DFT results

1. gas-phase dissociative ionization e⁻ + Zr(NMe2)3(O2CH) → Zr(NMe2)2(O2CH)⁺ + NMe2 + 2 e⁻: ωB97M-V//ωB97X-D3(BJ) (remark: not checked against measurements) 0 K thermochemical limit for the reaction 8.97 eV
2. gas-phase dissociative electron attachment e⁻ + RuH(iPr-amd)(CO)2 → RuH(CO)2⁻ + iPr-amd, iPr-amd: N,N'-diisopropylacetamidinato: ωB97M-V//ωB97X-D3(BJ) (remark: not checked against measurements) 0 K thermochemical limit for the reaction 2.62 eV
3. gas-phase dissociative ionization e⁻ + AlMe2(hmds) → AlMe(hmds)⁺ (rearranged) + CH3 + 2 e⁻, hmds: bis(trimethylsilyl)amido: PBE0-D3(BJ)//ωB97X-D3(BJ) (remark: not checked against measurements) 0 K thermochemical limit for the reaction 8.79 eV
4. the gas-phase dissociative electron attachment e⁻ + ZrH(iPr)3 → Zr(iPr)3⁻ (rearranged) + H: ωB97M-V//ωB97X-D3(BJ) (remark: not checked against measurements) 0 K thermochemical limit for the reaction 2.95 eV